transition-state theory on rev-vdW-DF2//r2SCAN+rVV10 gives the reaction HfCp(NMe2)3 → Hf(C5H5)(NMe2)2* + NMe2* (HfCp(NMe2)3 = (cyclopentadienyl)tris(dimethylamido)hafnium) at a full inhibitor layer of aniline (bound by aniline → C6H6N* + ½ H2; 2.7 per nm²) on bare W(110) (1.48 nm² cell, gas at 10 Pa) (remark: not checked against measurements; a structure isn't fully relaxed; from a constrained structure, not a true saddle; the final products' energy is unknown; with estimated vibrations) a log10 of the net rate per site in s⁻¹, ignoring competing reactions (150 °C) of -43.2, a log10 of the net rate per site in s⁻¹, ignoring competing reactions (250 °C) of -36.3 and a log10 of the net rate per site in s⁻¹, ignoring competing reactions (350 °C) of -31.6. transition-state theory on HSE06-D3(BJ)//r2SCAN+rVV10 predicts that the reaction O-H* + InCp → O-In* + CpH (InCp = (cyclopentadienyl)indium) on a-HfO2 (6.7 OH/nm²) (A = 1.19 nm², P = 10 Pa) (remark: r2SCAN+rVV10 missed its lab check on sticking probabilities; one patch of a glass that a learned potential made) has a log10 of the net rate per site in s⁻¹, ignoring competing reactions (150 °C) of 1.6, a log10 of the net rate per site in s⁻¹, ignoring competing reactions (250 °C) of 1.3, a log10 of the net rate per site in s⁻¹, ignoring competing reactions (350 °C) of 1.1 and a log10 of the net rate per site in s⁻¹, ignoring competing reactions (450 °C) of 1.0. transition-state theory on rev-vdW-DF2//r2SCAN+rVV10 gives the reaction HfCl4 → HfCl3* + Cl* at a full inhibitor layer of 1-hexene (bound by BuCHCH2 → C6H11* + ½ H2; 2.7 per nm²), less one molecule per cell, on clean (111) surface of copper (A = 1.48 nm², P = 10 Pa) (remark: not checked against measurements; the inhibitors move aside, over an unknown barrier; the product can fall back, so it assumes a further step that takes 1 s; with estimated vibrations) a log10 of the net rate per site in s⁻¹, ignoring competing reactions (150 °C) of -2.1, a log10 of the net rate per site in s⁻¹, ignoring competing reactions (250 °C) of -3.6 and a log10 of the net rate per site in s⁻¹, ignoring competing reactions (350 °C) of -4.9. transition-state theory on optB88-vdW//r2SCAN+rVV10 gives the reaction [C6H6N]* + Mo(CO)6 → [C6H6N]Mo(CO)5* + CO at a full inhibitor layer of aniline (bound by aniline → C6H6N* + ½ H2; 4.5 per nm²) on bare TiN(100) (1.78 nm² cell, gas at 10 Pa) (remark: not checked against measurements; from a constrained structure, not a true saddle; the final products' energy is unknown; with estimated vibrations) a log10 of the net rate per site in s⁻¹, ignoring competing reactions (150 °C) of -60.1, a log10 of the net rate per site in s⁻¹, ignoring competing reactions (250 °C) of -49.0 and a log10 of the net rate per site in s⁻¹, ignoring competing reactions (350 °C) of -41.4.